{"compound": "Pt4Au", "space_group": "I4/m", "system": "(100) surface, 9.4 Å film", "method": "r2SCAN+SOC", "work function Φ [eV]": 5.38}
{"compound": "FePtCu₂ (110)", "space_group": "P4mm, No. 99", "system": "thickness t = 5.7 Å", "method": "HSE06", "work function Φ [eV]": 4.77}
{"compound": "LaAu₂Ag₂ (100)", "space_group": "I4/mmm, No. 139", "system": "thickness t = 4.0 Å", "method": "WC", "work function Φ [eV]": 3.83}
{"compound": "PdSn", "space_group": "P63/mmc", "system": "(10-10) surface, 14.1 Å film", "method": "optB88-vdW", "work function Φ [eV]": 4.34}
{"compound": "Cu2GeS3", "space_group": "Fdd2", "system": "(010) surface, 5.6 Å film", "method": "PBEsol", "remark": "doubtful", "work function Φ [eV]": 5.21}
{"compound": "Sr₂PdIn₂Sn₄ (101)", "space_group": "I4/mmm, No. 139", "system": "thickness t = 11.4 Å", "method": "r2SCAN+D3(BJ)-ATM", "work function Φ [eV]": 3.81}
{"compound": "LaIrPdGa2", "space_group": "P4/nmm", "system": "(100) surface, 8.5 Å film", "method": "MS0", "work function Φ [eV]": 3.78}
{"compound": "FeCu2Al4", "space_group": "I4/mmm", "system": "(101) surface, 7.6 Å film", "method": "r2SCAN", "work function Φ [eV]": 4.59}
{"compound": "MnFe2Ni3", "space_group": "C2/m", "system": "(100) surface, 14.9 Å film", "method": "SOGGA", "work function Φ [eV]": 4.20}
{"compound": "HfMoN₂ (100)", "space_group": "Pnma, No. 62", "system": "thickness t = 8.1 Å", "method": "HSE06", "remark": "doubtful: the cell's symmetry or starting geometry may have kept it from a lower structure", "work function Φ [eV]": 4.50}
{"compound": "Ta₂Al₃ (100)", "space_group": "Fdd2, No. 43", "system": "thickness t = 6.8 Å", "method": "LDA", "work function Φ [eV]": 4.37}
{"compound": "Ag2Cu3Al", "system": "(001) film, about 13 Å thick (on the ordered crystal's own axes), with Co for the outermost Ag", "method": "PBEsol", "work function Φ [eV]": 4.87}
{"compound": "Rh₅Zn", "system": "(101)-cut slab, ~10 Å slab cut parallel to {331} of the cubic parent structure, with Pt occupying the outermost Rh sites", "method": "r2SCAN", "work function Φ [eV]": 4.94}
{"compound": "Sr₄Mg₅La (110)", "space_group": "P4/mmm, No. 123", "system": "thickness t = 11.5 Å", "method": "r2SCAN", "work function Φ [eV]": 2.82}
{"compound": "CoCu₂ (112̄0)", "space_group": "P6̄m2, No. 187", "system": "thickness t = 6.2 Å", "method": "HSE06", "work function Φ [eV]": 4.22}
{"compound": "FePt₂Ni₆ (100)", "space_group": "C2/m, No. 12", "system": "thickness t = 7.7 Å", "method": "r2SCAN", "work function Φ [eV]": 4.50}